[r2SCAN meta-GGA] Ti6O (space group P-31m, No. 162), biaxially strained by +2% in the (11-20) plane, cell otherwise fixed: lowest optical phonon frequency at Γ (imaginary shown as negative) = 147.6 1/cm
[DFT (PBEsol)] Mg2Zr3Cu (space group P4/mmm, No. 123): lowest optical phonon frequency at Γ (imaginary shown as negative) = 75.67 1/cm
[r2SCAN meta-GGA] KHS (space group P21/m), +1.2% biaxial strain in the (001) plane: lowest optical phonon frequency at Γ (imaginary shown as negative) = 54.83 1/cm, direction-averaged optical dielectric constant = 2.682, directionally averaged long-wavelength refractive index = 1.638
[HSE06 hybrid DFT] tricalcium dinitride (space group P-3m1, No. 164): lowest optical phonon frequency at Γ (imaginary shown as negative) = 127.7 1/cm
[DFT (PBEsol)] lithium rhenate(VII) (space group I-4, No. 82): lowest optical phonon frequency at Γ (imaginary shown as negative) = 35.57 1/cm, direction-averaged optical dielectric constant = 1.971, directionally averaged long-wavelength refractive index = 1.404, signed birefringence (n_ε − n_ω) = 0.000
[rVV10] ZnN6 (space group P21/c, No. 14), +1% biaxial strain parallel to (001): lowest optical phonon frequency at Γ (imaginary shown as negative) = 29.72 1/cm
[r2SCAN meta-GGA] C2Ge7Si3 (space group P3m1): lowest optical phonon frequency at Γ (imaginary shown as negative) = 50.56 1/cm
[PET-MAD-S 1.6 (machine-learned potential)] Ti4Ru (space group I4/m): lowest optical phonon frequency at Γ (imaginary shown as negative) = 125.2 1/cm
[r2SCAN meta-GGA] ScGaAl2N4 (space group Cmmm, No. 65), uniaxial [100] strain of +0.75%: lowest optical phonon frequency at Γ (imaginary shown as negative) = 176.3 1/cm
[DFT (PBEsol)] Y2CuAgSn (space group Amm2), at 4 GPa: lowest optical phonon frequency at Γ (imaginary shown as negative) = 80.39 1/cm
[r2SCAN meta-GGA] BaIrNiCu (space group R3m), -0.8% biaxial strain in the (0001) plane: lowest optical phonon frequency at Γ (imaginary shown as negative) = 49.75 1/cm
[r2SCAN meta-GGA] Ca3Cd2Cu2As4 (space group P-3m1, No. 164): lowest optical phonon frequency at Γ (imaginary shown as negative) = 48.83 1/cm
[rigid-ion Morse (force field)] Ca2ZrO4 (space group Pbam, No. 55): lowest optical phonon frequency at Γ (imaginary shown as negative) = 93.93 1/cm
[r2SCAN meta-GGA] Ba2LaBiO6 (space group C2/m): lowest optical phonon frequency at Γ (imaginary shown as negative) = 56.19 1/cm, direction-averaged optical dielectric constant = 4.445, directionally averaged long-wavelength refractive index = 2.108
[DFT (PBEsol)] SrMgAl4 (space group P6/mmm, No. 191): lowest optical phonon frequency at Γ (imaginary shown as negative) = 103.2 1/cm, basal-plane ρ_e-ph at 300 K = 12.99 uOhm cm, phonon resistivity ρ_ph parallel to c at T = 300 K = 36.01 uOhm cm, λ = 0.674, electronic MFP λ_e (T = 300 K) = 6.853 nm
[DFT-LDA] MgAgCu2 (space group P4/mmm, No. 123): lowest optical phonon frequency at Γ (imaginary shown as negative) = 132.3 1/cm